Crystal & Symmetry & System & Functional & Remark & Result \\
\hline
Zn$_{2}$OSe & I$\bar{4}$2d & - & r²SCAN & - & energy of formation -1.1 eV/atom \\
La$_{2}$TiIr$_{4}$Si$_{3}$ & P$\bar{4}$m2 & - & r²SCAN & - & volume 18 Å³/atom \\
thorium(IV) sulfide & P4/nmm & - & vdW-DF3-opt2 & - & theoretical band gap 0.5 eV \\
NaTaTe$_{2}$ & P6$_{3}$/mmc & (10$\bar{1}$0)-oriented surface & r²SCAN & - & surface energy 0.3 J/m2 \\
KInTe & Pnma & (011)-oriented surface & r²SCAN & - & surface energy 0.2 J/m2 \\
WAs$_{6}$O$_{12}$ & R$\bar{3}$ & - & HSE & - & theoretical band gap 3.0 eV \\
InSi$_{8}$P & R3m & (10$\bar{1}$1)-oriented surface & r²SCAN & may be polar & surface energy 1.3 J/m2 \\
P$_{4}$Se$_{4}$ & I$\bar{4}$2m & - & rev-vdW-DF2 & - & density 3.70 g/cm³ \\
LuCuCdZnTe$_{4}$ & R3m & - & r2SCAN+rVV10 & - & volume 29 Å³/atom \\
Ta$_{2}$VSi$_{6}$ & C222 & gap: HSE06, wavelength: 365, period: 100, width: 30, height: 150 & r2SCAN, with independent particles & - & film's refractive index n at 365 nm 3.92; film's extinction coefficient k at 365 nm 2.45 \\
ZnPtO$_{3}$ & R3c & - & HSE & - & theoretical band gap 2.5 eV \\
BaTaNbO$_{6}$ & P3 & - & DD-r2SCANH with spin-orbit coupling & - & excess of the least direct gap over the band gap by DD-r2SCANH 0.04 eV \\